DFT results

We ran HSE06 ΔSCF on r2SCAN+rVV10 geometries on a surface Si atom (bonded to 3 O, and to O of the adsorbate; 2.3 Å below the adsorbate-free surface's top heavy atom) beside reacted atomic O (turned into CH3O (with CH3 from the slab, on Si)) on α-cristobalite SiO2(101) with 4.9 Si-CH3 per nm² (coverage 0.61 per nm²) (remark: its lab check passed, but had no case like this; other products may be lower) and found that its Si 2p3/2 XPS binding energy referred to the vacuum level of the surface before adsorption and calibrated to a single measured peak is 107.52 eV and its ΔBE(Si 2p3/2) vs. the substrate peak is 0.06 eV.
When a surface Si atom (bonded to 3 Si, and to Cl of the adsorbate; 1.5 Å below the adsorbate-free surface's top heavy atom) beside reacted AlCl3 (split into AlCl2F (with F from the slab, on F) and Cl (on Si)) on silicon (100) surface in the 2×1 reconstruction with one fluorine atom bonded to each dimer atom (coverage 0.85 per nm²) is calculated with r2SCAN ΔSCF on r2SCAN+rVV10 geometries (remark: its lab check passed, but had no case like this; other products may be lower), the Si 2p3/2 XPS binding energy referred to the vacuum level of the surface before adsorption and calibrated to a single measured peak is 106.44 eV, the ΔBE(Si 2p3/2) vs. the substrate peak is 0.90 eV, the initial-state contribution to the substrate-referenced silicon 2p3/2 binding-energy shift is 0.68 eV and the core-hole screening contribution to the Si 2p3/2 BE shift relative to the substrate signal is 0.22 eV.